First-principles data

With r²SCAN, we obtain for Rb6Si10O23 (Amm2) an E$_{form}$ of -2.8 eV per atom.
Calculations on Fe2P-type Mn$_{2}$P (P$\bar{6}$2m) with r²SCAN yield an E$_{form}$ of -0.5 eV per atom.
Calculations on a chemically disordered alloy of YMgAlIn (In fraction 0.524) (P$\bar{6}$2m) with r²SCAN yield an E$_{form}$ of -0.4 eV per atom.
With r²SCAN, we obtain for a chemically disordered alloy of (Ag$_{0.6335}$Cu$_{0.3665}$)$_{2}$ZnSnS$_{4}$ (I$\bar{4}$2m) an E$_{form}$ of -0.5 eV per atom.
Calculations on orthorhombic MgZnSe$_{2}$ (Pmn2$_{1}$) with r²SCAN+rVV10 yield an E$_{form}$ of -1.1 eV per atom.
Calculations on a chemically disordered alloy of Hf$_{0.75}$Sc$_{0.25}$B$_{2}$ (P6/mmm) with r²SCAN yield an E$_{form}$ of -1.0 eV per atom.
With r²SCAN+rVV10, we obtain for TaI2Cl3 (P-1) an E$_{form}$ of -1.2 eV per atom.
Calculations on C8H8Cu3I3N6S (P-1) with r²SCAN+rVV10 yield an E$_{form}$ of 0.0 eV per atom.
With r²SCAN+rVV10, we obtain for rhombohedral Rb$_{8}$ThO$_{6}$ (R$\bar{3}$) an E$_{form}$ of -1.7 eV per atom.
Calculations on a chemically disordered alloy of Cu$_{0.125}$Ag$_{0.875}$AlTe$_{2}$ (I$\bar{4}$2d) with r²SCAN+rVV10 yield an E$_{form}$ of -0.4 eV per atom.
Calculations on HfSe (P-6m2) with r²SCAN yield an E$_{form}$ of -1.3 eV per atom.
With r²SCAN+rVV10, we obtain for monoclinic KLiPbO$_{2}$ (C2/m) an E$_{form}$ of -1.6 eV per atom.